Simulation summary

GeSiW (space group I4mm) / PBE / elastic constant C13: 92.93 GPa / elastic constant C33: 415.3 GPa / elastic constant C44: 163.4 GPa
Li2MoO6Zr (space group R-3) / LDA / elastic constant C13: 109.5 GPa / elastic constant C33: 252.6 GPa / elastic constant C44: 92.91 GPa / Poisson's ratio (Voigt–Reuss–Hill average): 0.263 / longitudinal sound velocity vl (polycrystalline): 7.347 km s⁻¹ / speed of sound (shear waves, polycrystal): 4.166 km s⁻¹
I6PbSn (space group R3) / PBE+D3 / elastic constant C13: 7.40 GPa / elastic constant C33: 18.36 GPa / elastic constant C44: 4.91 GPa / Poisson's ratio (Voigt–Reuss–Hill average): 0.301
ordered Ta0.5Nb0.5C (space group P4/mmm) / PBEsol / elastic constant C13: 105.9 GPa / elastic constant C33: 804.9 GPa / elastic constant C44: 192.1 GPa